Formula	Symmetry	System	Theory	Remark	Local Arrhenius slope at 300 °C, as an activation energy, of the net-transport (not tracer) diffusivity of Rh in the b direction [eV]	log₁₀(D_b / cm² s⁻¹) for net Rh transport at 100 °C (non-tracer)	log₁₀(D_b / cm² s⁻¹) for net Rh transport at 300 °C (non-tracer)	log₁₀(D_b / cm² s⁻¹) for net Rh transport at 400 °C (non-tracer)	pre-exponential D_0 for net mass transport of Rh along [010], non-tracer [cm²/s]	ΔV* for Rh diffusion ∥ b (net transport, not tracer) [atomic volumes]
rhodium silicide Rh₂Si	Pnma	at stoichiometry	r2SCAN + transition-state theory with r2SCAN vibrations	this method missed its lab check on diffusion in compounds; a lower path may exist	2.34	-33.0	-22.0	-19.0	0.03	0.70